Computed values

Within PBE, AlInN5Sc3 (R3m) is found to have an a-axis lattice constant of 3.178 Å and a unit-cell edge length c of 38.51 Å.
Within PBE+D3(BJ), STeW (R3m) is found to have an a-axis lattice constant of 3.320 Å, a unit-cell edge length c of 19.10 Å, a crystal density of 9.389 g/cm^3, an average nearest-neighbor distance ⟨dNN⟩ of 2.520 Å and a mean interlayer distance of 6.365 Å.
Within PBEsol, a Cl substitutional on O (Cl_O) (site 2 of 4) in orthorhombic lanthanum tantalate (1 of 16 replaced) is found to have an a-axis lattice constant of 3.925 Å, a unit-cell parameter b of 15.35 Å, a unit-cell edge length c of 5.626 Å, an average of the 2 shortest interatomic distances from the doping site of 2.494 Å and a volumetric strain based on volume per atom of 4.550 %.
Within PBE+D3(BJ), NbS7SeTa3 (P3m1) is found to have an a-axis lattice constant of 3.317 Å and a unit-cell edge length c of 23.52 Å.
A S substitutional on Te (S_Te) (3-fold site) in Ge2SeSnTe2 (P3m1) (1 of 8 replaced) was studied in PBE, where its a-axis lattice constant equals 4.203 Å, its unit-cell edge length c equals 10.94 Å, its average of the 3 shortest interatomic distances from the doping site equals 2.527 Å and its volumetric strain based on volume per atom equals -1.889 %.
A Sb substitutional on Te (Sb_Te) (site 1 of 5) in Mo4S3Te5 (P3m1) (1 of 15 replaced) was studied in rev-vdW-DF2, where its a-axis lattice constant equals 3.396 Å, its unit-cell edge length c equals 26.52 Å, its average of the 3 shortest interatomic distances from the doping site equals 2.785 Å and its volumetric strain based on volume per atom equals -0.421 %.
AlIn2N5Sc2 (Imm2) was studied in PBEsol, where its a-axis lattice constant equals 3.150 Å, its unit-cell parameter b equals 4.535 Å and its unit-cell edge length c equals 15.75 Å.
Within PBE, Ag2GaLi (Fm-3m) is found to have an a-axis lattice constant of 6.375 Å, a crystal density of 7.497 g/cm^3, an average nearest-neighbor distance ⟨dNN⟩ of 2.760 Å and a shortest interatomic distance d_min of 2.760 Å.
Pb2O3 (P21/c) was studied in PBE, where its a-axis lattice constant equals 7.697 Å, its unit-cell parameter b equals 5.764 Å, its unit-cell edge length c equals 7.963 Å, its crystal density equals 9.425 g/cm^3, its average nearest-neighbor distance ⟨dNN⟩ equals 2.217 Å and its ∠(a, c) of the conventional cell equals 112.7 °. Experiment gives it a density of 10.05 g/cm³ (298 K).
Ni2GeSi (Pmc21) was studied in PBEsol, where its a-axis lattice constant equals 3.423 Å, its unit-cell parameter b equals 5.630 Å, its unit-cell edge length c equals 5.178 Å, its crystal density equals 7.260 g/cm^3, its average nearest-neighbor distance ⟨dNN⟩ equals 2.292 Å and its shortest interatomic distance d_min equals 2.268 Å.
Within PBEsol, HfN3Ti2 (C2/c) is found to have an a-axis lattice constant of 5.283 Å, a unit-cell parameter b of 9.165 Å, a unit-cell edge length c of 5.290 Å, a crystal density of 8.696 g/cm^3, an average nearest-neighbor distance ⟨dNN⟩ of 2.130 Å and a ∠(a, c) of the conventional cell of 109.4 °.
GeSi (P6_3mc) was studied in r2SCAN, where its a-axis lattice constant equals 3.916 Å and its unit-cell edge length c equals 12.85 Å.
A Ga substitutional on Sn (Ga_Sn) in O4SiSn (Cmmm) (doped at 1 in 4, biaxially strained by +2% in the (001) plane (tetragonal {001})) was studied in PBEsol, where its a-axis lattice constant equals 6.400 Å, its unit-cell parameter b equals 6.564 Å, its unit-cell edge length c equals 2.873 Å, its average of the 6 shortest interatomic distances from the doping site equals 2.005 Å and its volumetric strain based on volume per atom equals -1.611 %.
As substituting for Ge (next to 2 Si and 2 Sn) in SnSi3Ge4 (Amm2) (1 in 16) was studied in PBE, where its a-axis lattice constant equals 4.073 Å, its unit-cell parameter b equals 8.215 Å, its unit-cell edge length c equals 11.50 Å, its average of the 4 shortest interatomic distances from the doping site equals 2.536 Å and its volumetric strain based on volume per atom equals 0.684 %.
Within PBE, an atomically thin sheet of Br3F3Sc2 is found to have an a-axis lattice constant of 6.228 Å and a distance between the outermost atomic planes of 2.629 Å.
Within PBE, Ga substituting for Si (site 6 of 7) in GeSi7C8 (P3m1) (4.76% Ga) is found to have an a-axis lattice constant of 3.127 Å, a unit-cell edge length c of 20.53 Å and a volumetric strain based on volume per atom of 0.979 %.